Calculated properties

Formula & Symmetry & Case & Functional & Remark & Height of the crossing point above the initial-state minimum in the configuration coordinate diagram, hole capture at q = +3 [eV] \\
\hline
monoclinic HfO2 & P21/c & N(O) center, on O bonded to 3 Hf at 2.08 Å on average, magnetization 1 μB per cell at charge +4 and 0 μB per cell at charge +3, not the lowest-energy form at charge +4 & DFT-r2SCAN & it has rearranged away from the named sites; one charge is never the lowest (negative U); the host also self-traps holes; such barriers missed their lab check, and real ones can be far lower & 0.14 \\